Calculated properties

unsupported 6-cation-layer (001) slab cleaved from ferroelectric o-HfO$_2$ (Pca21), polar axis c, 1×2 cell, with 2 × (OH⁻ added on the positive face and H⁺ added on the negative face), doped with 2 N for O and 1 O vacancy per 52 Å² cell, dopants in the outermost cation layer at the polarization's negative face
functional: r2SCAN on r2SCAN+rVV10 geometries
remark: the same calculation in r2SCAN+rVV10 missed its lab check; the doped film is only metastable with the dopants in the middle; includes a rearrangement of a face with the dopants in the middle
segregation energy relative to dopants at the film center (negative when segregation is favored): -1.059 eV per N

low-cristobalite SiO$_2$(101) carrying 4.9 single (Q³) SiOH groups per 100 Å², reaction O-Sn(iPr)(NMe2)2* + NH3 → O-Sn(iPr)(NH2)(NMe2)* + HNMe2 (co-reactant's ligand exchange; following O-H* + Sn(iPr)(NMe2)3 → O-Sn(iPr)(NMe2)2* + HNMe2; the grafted Sn is bonded to one O of the surface), 1.63 nm² cell
functional: r2SCAN+rVV10
ZPE contribution to the adsorption energy of the intact reactant: 0.10 eV
zero-point energy correction to the reaction energy (separated reactants to separated products): 0.11 eV

clean Si(100)-p(2×2) with buckled dimers, one impact of a neutral 25 eV Ar atom, incident at 75° from the normal, on a line that passes 0.90 Å from Si at the top and 1.96 Å from Si 0.7 Å below the top, slab at 0 K, depths below the host's highest atom, negative above it
functional: r2SCAN molecular dynamics
remark: one trajectory, not a mean
slab kinetic energy at 36.9 fs: 0.12 eV
slab kinetic energy at 42.9 fs: 0.12 eV
slab kinetic energy at 66.8 fs: 0.14 eV
slab kinetic energy at 86.7 fs: 1.17 eV
slab kinetic energy at 92.1 fs: 2.49 eV
slab kinetic energy at 125.5 fs: 3.23 eV